First-principles data

SrZnOTe [P63mc, #186] | DFT-HSE06 | calculated band gap Eg 2.82 eV
Sr3GeO [Imma, #74] | DFT-HSE06 | formation energy -1.46 eV/atom
Fr2Rb3KH6 [Cm] | DFT-r2SCAN | formation energy -0.23 eV/atom
Zr2N2O [I4/mmm, #139] | LDA (VWN) | calculated smallest valence-to-conduction band gap at the same k-point 1.851 eV
Y2ScPt6Pd3 [C2/m, #12], biaxially strained by -1.5% in the (010) plane | DFT-r2SCAN | unit-cell edge length a 9.854 Å | lattice parameter b 5.788 Å | lattice constant c 6.918 Å | calculated density 14.42 g cm⁻³ | mean nearest-neighbour (NN) spacing 2.791 Å | d_min(Y–first shell) 2.827 Å
Ni2Ga2Sn [P-3m1, #164], (0001) in-plane biaxial strain of -4.5%, no out-of-plane cell relaxation | DFT-HSE06 | calculated band gap Eg 0.00 eV
SNF [P-421c, #114], at a pressure of 2 GPa | rVV10 | volume per atom 13.4 Å^3/atom
Ti2GaN [R3m, #160] | MS2 (remark: doubtful: it includes the strain energy of another functional's geometry) | relative energy E_rel (reference: P63/mmc structure) 28.47 meV per atom